DFT results

formula, symmetry, system, theory, average nearest-neighbor distance around Te (CN = 3) [angstrom], average nearest-neighbor distance around Se (CN = 3) [angstrom]
PdCuTe2Se2, P2/m, 3 + 3 superlattice, r²SCAN, 2.704, 2.538
Hf2Ti2Te3Se3, Pm, 1 + 1 superlattice, GGA-PBEsol, 2.782, 2.617